First-principles data

bare Cu(111), reaction CoCp2 → Co(C5H5)* + C5H5* (CoCp2 = bis(cyclopentadienyl)cobalt) at a full inhibitor layer of aniline (bound by aniline → C6H6N* + ½ H2; 5.4 per nm²), less one molecule per cell,, 1.48 nm² cell, gas at 10 Pa | transition-state theory on optB88-vdW//r2SCAN+rVV10 (remark: not checked against measurements; a surface atom is drawn up, over an unknown barrier; from a constrained structure, not a true saddle; the final products' energy is unknown; with estimated vibrations) | log10(r$_{net}$ / s⁻¹) per site at 150 °C, competing reactions neglected: -36.1 | log10(r$_{net}$ / s⁻¹) per site at 250 °C, competing reactions neglected: -29.2 | log10(r$_{net}$ / s⁻¹) per site at 350 °C, competing reactions neglected: -24.5
Mo(110) bearing 0.9 terrace F per nm², etch step *MoF2 + *F → MoF3(g) (the Mo is an adatom, and takes F from the terrace), cell area 1.12 nm² | RPBE//r2SCAN+rVV10 (remark: not checked against measurements; a structure isn't fully relaxed; its electronic state is in doubt) | reverse activation energy from the adsorbed products: 0.04 eV